Computed values

Al$_{3}$Zr$_{2}$ (Fdd2, No. 43), after r2SCAN structural relaxation, unit cell with c < a < b by PBEsol + Boltzmann transport with a constant mean free path (remark: the same calculation in r2SCAN missed its lab check; so anisotropic that a polycrystal's value can lie far from the mean) -> apparent carrier concentration from the magnitude of the mean Hall coefficient at 295 K 1.29 ×10²² cm⁻³, μ$_{Hall}$/ℓ (T = 295 K, MFP ℓ in nm) 2.44 cm² V⁻¹ s⁻¹
GeSi$_{3}$ (P$\bar{4}$m2, No. 115), C interstitial defect, atomically ordered alloy by DD-RSH-CAM -> nearest-neighbour C–Si distance, charge state +1 1.78 Å, nearest-neighbour C–Si distance, charge state 0 1.74 Å, nearest-neighbour C–Si distance, charge state -1 1.77 Å
pair of neutral Al and S atoms in vacuum, lowest-energy electronic solution found, classical scattering integral over the repulsive part of the pair potential, energy as E$_{CM}$ by scalar-relativistic Hartree-Fock (remark: not checked against measurements) -> momentum-transfer cross section at 100 eV 2.92 Å², momentum-transfer cross section at 300 eV 1.52 Å², momentum-transfer cross section at 1000 eV 0.700 Å², momentum-transfer cross section at 3000 eV 0.281 Å²
low-cristobalite SiO$_{2}$(101) carrying 4.9 single (Q³) SiOH groups per 100 Å², reaction O-H* + Si2H6 → O-SiH2(SiH3)* + H2 (first ligand exchange), computational cell spanning 1.63 nm^2 by HSE06-D3(BJ)//r2SCAN+rVV10 with a CCSD(T) cluster correction (remark: not checked against measurements) -> E$_{ads}$ before reaction (negative = bound) -0.41 eV, ΔE from infinitely separated reactants to infinitely separated products -1.04 eV, reaction energy ΔE from non-interacting reactants to adsorbed products, desorption not included -1.11 eV, desorption energy of the gaseous byproduct 0.07 eV
host O atom near the interface of a-SiO$_{2}$ on a-InGaZnO$_{4}$, 5.6 Å into the amorphous SiO2 from interface 2, total charge +1, reaction: among the atoms of O-H, a step that breaks O-H and forms O-H by r2SCAN + transition-state theory with a kT/h prefactor (remark: one path at one site in one model; a more direct path may be much lower; not checked against measurements) -> log10(k$_{forward}$ [s⁻¹]), ZPE included, at 125 °C 8.2, log10(k$_{forward}$ [s⁻¹]), ZPE included, at 400 °C 10.3
bare Ru(0001), reaction MoO2Cl2 → MoOCl2* + O* at a full inhibitor layer of acetic acid (bound by AcOH → C2H3O2* + ½ H2; 7.6 per nm²), less one molecule per cell,, 1.57 nm² cell, gas at 10 Pa by transition-state theory on rev-vdW-DF2//r2SCAN+rVV10 (remark: not checked against measurements; an unconfirmed saddle; the adsorbed precursor is ionized, so this holds only at about one per cell; with estimated vibrations) -> log10 of the first-order rate constant for reaction of the adsorbed species, in s⁻¹, at 400 °C 6.0
freestanding HfO$_{2}$ membrane with (001) faces and 6 cation layers, derived from the monoclinic P21/c polymorph, double-sided HCl adsorption, 2 per side per 26 Å² cell by r2SCAN+rVV10 (remark: not checked against measurements) -> d_1,2 (cation layers numbered from the surface, mean of both surfaces) 2.625 Å, d_2,3 (cation layers numbered from the surface, mean of both surfaces) 2.614 Å, d_3,4 (cation layers numbered from the surface, mean of both surfaces) 2.612 Å
F_i in low-density a-InGaZnO$_{4}$ (ρ = 5.53 g/cm³), fluorine incorporated as fluoride, bridging zinc (2.01 Å) and indium (2.06 Å), defect charge -1 by r2SCAN (remark: a learned potential made the glass) -> highest local vibrational mode frequency of the defect (harmonic, frozen host) 413 1/cm, atoms-in-molecules (AIM) charge on that fluorine atom -0.76 e
bare TiN(100), reaction butanal → C4H7O* + H* (by C-H scission, with the H going to the surface's N), 1.16 nm² cell by r2SCAN+rVV10 (remark: not checked against measurements) -> E(adsorbed products) − E(separated reactants) -0.81 eV
amorphous multicomponent oxide with In, Ga and Zn cations in a mole ratio of 2:1:2, Zn atom (bonded to 4 O; 3.26 Å from the defect) at an O vacancy (charge +2; the missing O was bonded to 1 Ga and 3 Zn; nearest metals Ga at 2.1 Å, Zn at 2.2 Å, Zn at 2.3 Å, Zn at 2.7 Å and Zn at 3.2 Å) by r2SCAN (remark: not checked against measurements; a learned potential made the glass; includes a lasting rearrangement of the glass; without the cell's charged background, about 0.2 eV higher per unit of positive charge; with the core hole its sign may differ) -> ΔE$_{B}$(Zn 1s, initial state) with respect to the pristine-film Zn average 0.05 eV, Zn 1s binding energy shift in the initial-state approximation, relative to the same atom without the defect 0.29 eV
surface reaction CH$_{2}$C_ads → CHC_ads + H_ads on CoSi$_{2}$(110), Co/Si termination by rev-vdW-DF2 (remark: not checked against measurements) -> reaction energy for separately adsorbed reactants and products 0.41 eV
AlBr3 adsorbed on Al/Sc-terminated Al3Sc(111) by rev-vdW-DF2 (remark: this method missed its lab check) -> adsorption energy E$_{ads}$ (negative = bound) -2.04 eV, reaction energy of formation from solid aluminum, gaseous HBr and gaseous H$_{2}$ -5.04 eV
pseudomorphic Zn on Pd(100) by r2SCAN+rVV10 -> in-plane misfit strain with respect to fcc (100) of the same atomic volume (positive in tension) 1.2 %
the reaction CHNH2* → NH2* + CH* on Si-terminated Mo3Si(110) by harmonic transition-state theory on rev-vdW-DF2 (remark: this method missed its lab check on barriers) -> log10 of the forward rate constant in s⁻¹ at 200 °C 4.0, log10 of the forward rate constant in s⁻¹ at 300 °C 5.8, log10 of the forward rate constant in s⁻¹ at 400 °C 7.0, log10 of the reverse rate constant in s⁻¹ at 300 °C, per site at unit coverages 1.0
a free-standing (001) film of 5 cation layers cut from tetragonal (P42/nmc) ZrO2, indexed on a 3.6 × 3.6 × 5.2 Å cell, bare by r2SCAN on r2SCAN+rVV10 geometries (remark: not checked against measurements) -> surface energy σ (mean of both faces) 1.38 J/m^2, energy difference E − E$_{m}$ (m: bulk monoclinic P21/c phase) 524.1 meV per cation, relative energy of the parent bulk polymorph, referenced to bulk monoclinic P21/c 79.8 meV per cation, absolute value of the vacuum-level discontinuity across the film 0.01 eV
HZO (HfZrO$_{4}$) (Pc, No. 7), Al at the Zr position, polar orthorhombic phase, Hf and Zr in alternate (001) planes, charge 0, spin 1/2, about C1 symmetry, nucleus: Hf with 7 O at 2.01 to 2.35 Å, 2.35 Å from the atom with the most spin by r2SCAN on HSE06 geometries (remark: a lower, rearranged state exists; the isotropic part lacks core polarization) -> ¹⁷⁷Hf isotropic hyperfine parameter a$_{iso}$ -9.62 MHz, dipolar ¹⁷⁷Hf hyperfine coupling constant T (A∥ = a$_{iso}$ + 2T) -0.13 MHz
amorphous In-Ga-Zn oxide (In:Ga:Zn = 1:3:6), O atom (bonded to 2 Ga and 2 Zn; 2.63 Å from the defect) at an O vacancy holding one H (charge +1; as H on metal; the missing O was bonded to 1 In, 1 Ga and 2 Zn; nearest metals Ga at 1.9 Å, Zn at 2.0 Å, Zn at 2.4 Å, In at 2.8 Å and Zn at 3.6 Å) by LAK on r2SCAN geometries (remark: such values missed their lab check; a learned potential made the glass) -> ¹⁷O quadrupole coupling C_Q (eQV_zz/h) -2.91 MHz
wurtzite zinc(II) oxide (P6$_{3}$mc, No. 186), defect pair of N at the O position and N at the O position, ground-state structure at each charge state q by HSEsol (remark: the pair may not be bound; not checked against measurements) -> relaxation volume ΔV$_{rel}$ of the -2 charge state, Fermi energy at the valence band edge 2.1 Å3, relaxation volume in charge state -2 with the Fermi level at the conduction band minimum -2.6 Å3, linear strain dependence of the formation energy under in-plane biaxial tension on (001), defect charge -2, Fermi level pinned at the valence band edge -6 meV/%, strain derivative of the defect formation energy for uniaxial stress along [100] (tensile strain positive), charge state -2, E$_{F}$ at the VBM, minimum over defect orientations -9 meV/%, max ∂E$_{form}$/∂ε for [100] uniaxial stress, tension positive, maximum taken over orientations, charge state q = -2, ε$_{F}$ = VBM 2 meV/%
4H-SiC (P63mc), Au on C's site, 4H polytype, hexagonal (h) C site, charge +3, no free-carrier scattering, 1e20 defects/cm³ by r2SCAN + T-matrix and Boltzmann transport (remark: this method missed its lab check on dopants that give free carriers; the defect's scattering is probably a little low) -> avg. phonon-defect relaxation rate 1/τ$_{def}$ (f = 2 THz) 73 ns⁻¹, avg. phonon-defect relaxation rate 1/τ$_{def}$ (f = 3 THz) 62 ns⁻¹, avg. phonon-defect relaxation rate 1/τ$_{def}$ (f = 4 THz) 25 ns⁻¹, avg. phonon-defect relaxation rate 1/τ$_{def}$ (f = 6 THz) 37 ns⁻¹, avg. phonon-defect relaxation rate 1/τ$_{def}$ (f = 8 THz) 110 ns⁻¹, avg. phonon-defect relaxation rate 1/τ$_{def}$ (f = 12 THz) 140 ns⁻¹
Al(CH2CHCH2)(CH3) adsorbed on Al/Co-terminated CoAl(110) by RPBE//rev-vdW-DF2 (remark: the same calculation in rev-vdW-DF2 missed its lab check) -> reaction energy of formation from solid aluminum, gaseous CH$_{4}$ and gaseous H$_{2}$ 2.77 eV
gaseous Sn(allyl), name: (allyl)tin by binary-encounter-Bethe (BEB) theory on Hartree-Fock orbitals with an ωB97M-V threshold (remark: not checked against measurements) -> total electron-impact ionization cross section at 50 eV 12.4 Å², total electron-impact ionization cross section at 70 eV 12.3 Å², total electron-impact ionization cross section at 100 eV 11.4 Å², total electron-impact ionization cross section at 200 eV 8.54 Å², total electron-impact ionization cross section at 500 eV 4.79 Å², total electron-impact ionization cross section at 1000 eV 2.85 Å²
gas-phase reaction AlH3(thf) → AlH3 + THF, thf: tetrahydrofuran by PBE0-D3(BJ) (remark: this method missed its lab check) -> bond-breaking enthalpy at 298 K 102.7 kJ/mol, entropy of reaction, ΔS$_{rxn}$ (T = 298 K, P = 1 bar) 141 J/(mol K)
gas-phase reaction Pt(Me-amd)2 → Pt(Me-amd) + Me-amd, Me-amd: N,N'-dimethylacetamidinato by ωB97M-V//PBE0-D3(BJ) (remark: not checked against measurements; unsure, as CCSD(T) disagrees) -> bond-breaking enthalpy at 298 K 448.3 kJ/mol, Gibbs energy change on reaction at 298 K and 1 bar 382 kJ/mol, Gibbs energy change on reaction at 500 K and 1 bar 335 kJ/mol, Gibbs energy change on reaction at 700 K and 1 bar 287 kJ/mol
surface reaction CH$_{3}$CH_ads → CH$_{3}$C_ads + H_ads on RhAl(110), Al/Rh termination by optB88-vdW//rev-vdW-DF2 (remark: the same calculation in rev-vdW-DF2 missed its lab check) -> E$_{a}$ from the adsorbed reactant 0.56 eV
β-ZrF$_{4}$ ($\bar{1}$11) surface, reaction Zr(hfac)* + 3 F* → Zr vacancy + ZrF3(hfac)(g) at a top Zr atom (originally bonded to 6 F), in-plane supercell area: 1.80 nm2 by rev-vdW-DF2//r2SCAN+rVV10 (remark: not checked against measurements) -> etch product desorption energy 2.02 eV
the gas-phase dissociative ionization e⁻ + IrO2Br → IrOBr + O⁺ + 2 e⁻ by ωB97M-V//ωB97X-D3(BJ) (remark: not checked against measurements) -> minimum energy thermochemically required for the reaction at 0 K 18.50 eV
HfCp2Me2 adsorbed on bare Mo(110), coverage 0.89 per nm², intact by r2SCAN+rVV10 (remark: partly dissociated, with a bond stretched by over 18%; at best metastable, as a reacted form is lower in r2SCAN+rVV10) -> net charge of the adsorbed species by Bader partitioning -1.22 e, ΔΦ -1.48 eV
the gas-phase dissociative ionization e⁻ + Ta(OMe)4 → Ta(OMe)3 + OCH3⁺ (rearranged) + 2 e⁻ by ωB97M-V//ωB97X-D3(BJ) (remark: not checked against measurements) -> minimum energy thermochemically required for the reaction at 0 K 10.90 eV
β-Si$_{3}$N$_{4}$(0001) slab capped with 6.0 NH$_{2}$/nm² and 6.0 NH/nm², etch step (*N)2(*NH)SiBr + HF(g) + H2O(g) → (*N)2SiBrF···*NH2 + H2O(g) (HF adding across the Si-N back bond (to *NH), with H2O as the proton's relay), lateral cell size: 1.50 nm² by r2SCAN+rVV10 (remark: not checked against measurements; other bonds change too; the product isn't quite the equation's) -> relative energy of the separated products (separated reactants = 0) -1.31 eV, adsorbed product complex energy with respect to the isolated reactants -1.91 eV, desorption energy E$_{des}$ of the volatile product 0.60 eV
an adlayer of BH on Pt(111), 1.29 nm² cell by optB88-vdW//rev-vdW-DF2 (remark: the surface itself rearranges) -> integral formation energy per adsorbate at 17.1 nm⁻², BH$_{3}$(g)/H$_{2}$(g) references -1.37 eV
the gas-phase reaction Ru(cymene)(chd) → Ru(cymene) + chd, chd: 1,3-cyclohexadiene, cymene: p-cymene by PBE0-D3(BJ) (remark: not checked against measurements) -> ΔH_298K of reaction 352.7 kJ/mol, ΔS$_{reaction}$ (T = 298 K, P = 1 bar) 223 J/(mol K)
BaPd₄B (Pnma, no. 62), DFT-r2SCAN optimised structure, b_0 < a_0 < c_0 by PBEsol -> v$_{F}$ (Fermi-surface average) 4.73 ×10⁵ m/s